PET-OMat-S (machine-learned potential) run on K2GeBr6 (P4/mnc) finished: formation enthalpy = -1.2 eV/atom
DFT-PBE run on In2GaAl3As6 (Cm) finished: formation enthalpy = -0.4 eV/atom